When the C_N-O_i associate in beta-trisilicon tetranitride (charge +2, spin 1/2, on the N site with 3 Si at a mean 1.73 Å, about C1 symmetry, nucleus: N with 1 C at 1.46 Å and 3 Si at 1.92 to 1.94 Å, 1.46 Å from the atom with the most spin) is calculated with HSE06, the ¹⁴N isotropic hyperfine coupling constant is -2.90 MHz, the ¹⁴N anisotropic hyperfine constant b (A∥ = a + 2b) is 2.24 MHz, the CQ(¹⁴N) is 2.11 MHz, the electric field gradient asymmetry parameter is 0.16, the Voronoi spin population of the atom is 0.038 electrons and the net s-electron spin within the atom's projector augmented-wave sphere is -0.001 electrons.